compound  symmetry  case  functional  remark  result
AgOsO₃  F4̄3m  -  r2SCAN  -  energy above the convex hull of competing phases 36 meV/atom; Fermi-level density of states 0.22 per eV per atom
CaIr  Pm3̄m  -  r2SCAN  -  E_f -0.07 eV/atom
TaCo3  P63/mmc  -  r2SCAN  -  K_0 213 GPa
Ag₂InBSe₄  I4̄  -  r2SCAN  -  E_f -0.33 eV/atom
pyrochlore Tl₂Ge₂O₇  -  -  r2SCAN  -  modulus of rigidity (G) 72 GPa; modulus of elasticity in tension 194 GPa
Dy₂Si₉B₃₆C  Cm  hydrogen interstitial  r2SCAN  4f moments left out  binding energy (BE) of one additional H atom -1.22 eV; relaxation volume of one H interstitial 4.3 Å3; change in total magnetic moment of the cell on adding one H atom 0.00 μ_B
Cu2PtRe3N6  P-62m  -  r2SCAN  -  E_f -0.15 eV/atom
TlCrGeSeS₃  P2₁/m  -  r2SCAN  -  ρ 5.09 g/cm³; energy above the convex hull of competing phases 55 meV/atom; cohesive energy per atom 3.59 eV/atom
(100)-oriented Zr₄TiAgIn₂ surface  I4/mcm  -  r2SCAN  -  work function Φ 3.43 eV
(010)-oriented Ta₂ReFeAl₂ surface  Cmcm  -  r2SCAN  -  surface formation energy 2.38 J/m²
KYO₂  R3̄m  -  LAK  -  total magnetic moment per atom 0.00 μB/atom
CaTbScO₄  Pnma  -  r2SCAN  -  E_f -3.67 eV/atom
Ti₁₃B₁₂  Cmmm  -  r2SCAN  -  E_f -0.75 eV/atom
Rh5IrAs3  Imm2  -  r2SCAN  -  modulus of rigidity (G) 82 GPa; modulus of elasticity in tension 218 GPa
Cd₄TeS₃  R3m  -  HSE06 with spin-orbit coupling  -  theoretical energy gap 0.36 eV
CaY2O4  Cmcm  -  PBEsol  -  total magnetic moment per atom 0.00 μB/atom
Sr3Zn4As2O4  I4/mmm  -  HSE06  -  E_f -1.58 eV/atom
CoAlTe3  R3m  (11-20) surface, no spin  r2SCAN+rVV10  -  E_vac − E_VBM 4.82 eV
Sc6As5Se  R3m  -  r2SCAN  -  total magnetic moment per atom 0.00 μB/atom
CsY₂CuTe₂Se₂  P3m1  neutral vacancy on the tellurium sublattice  r2SCAN+rVV10  -  vacancy-induced change in total magnetic moment 0.99 μ_B
NbFeBeAl  F4̄3m  -  r2SCAN  -  theoretical smallest valence-to-conduction band separation at the same k-point 1.13 eV
MgMnCr5Te8  C2/m  -  r2SCAN  -  ρ 6.01 g/cm³; energy above the convex hull of competing phases 46 meV/atom; cohesive energy per atom 3.20 eV/atom; Fermi-level density of states 0.22 per eV per atom
NaAlSnP2  R3m  -  r2SCAN+rVV10  -  total magnetic moment per atom 0.00 μB/atom
(201̄)-oriented TiTaFeCoAs₂ surface  P2₁/m  -  r2SCAN  -  work function Φ 4.16 eV